When the (010) orthorhombic ordered In0.5Al0.5S surface (Ima2) (4.5 Å thick) is calculated with mBEEF, the ionisation energy is 5.73 eV.
We ran DFT-PBEsol on the (001) orthorhombic ordered Sn0.25Ge0.75 surface (Cmcm) (H-terminated 8.3 Å slab) and found that its ionisation energy is 4.43 eV.
We ran DFT (LDA) on an atomically thin sheet of monoclinic ZrSe2Cl2 (C2/m) (2L) and found that its ionisation energy is 5.99 eV.
When the (110) cubic zirconium rhodium arsenide ZrRhAs surface (F-43m) (10.7 Å thick) is calculated with hybrid DFT (HSE06), the ionisation energy is 4.00 eV.